Simulation summary

According to DFT-PBEsol, MgZnSe$_2$ (I$\bar{4}$2d) has an elastic stiffness c13 of 47.62 GPa, an elastic stiffness c33 of 69.65 GPa, an elastic stiffness c44 of 29.13 GPa, a Poisson's ratio (Voigt–Reuss–Hill average) of 0.338, a longitudinal sound velocity v$_l$ (polycrystalline) of 4.403 km s⁻¹ and an isotropic aggregate V$_S$ of 2.179 km s⁻¹.

At the DFT-PBEsol level, YHfZr (P3m1) shows an elastic stiffness c13 of 37.15 GPa, an elastic stiffness c33 of 140.2 GPa, an elastic stiffness c44 of 25.86 GPa, a ħω_p (directional average) of 4.339 eV, an ab-plane unscreened plasma frequency of 4.346 eV and a c-axis Drude plasma frequency of 4.326 eV.

At the DFT-PBEsol level, MgAl$_2$Te$_4$ (I$\bar{4}$) shows an elastic stiffness c13 of 24.79 GPa, an elastic stiffness c33 of 42.39 GPa, an elastic stiffness c44 of 23.38 GPa, a Poisson's ratio (Voigt–Reuss–Hill average) of 0.272, a longitudinal sound velocity v$_l$ (polycrystalline) of 3.338 km s⁻¹ and an isotropic aggregate V$_S$ of 1.868 km s⁻¹.

According to DFT-PBEsol, Ti$_2$HfSb (P4/mmm) has an elastic stiffness c13 of 77.70 GPa, an elastic stiffness c33 of 208.5 GPa, an elastic stiffness c44 of 81.14 GPa, a ħω_p (directional average) of 3.199 eV, an ab-plane unscreened plasma frequency of 3.157 eV and a c-axis Drude plasma frequency of 3.280 eV.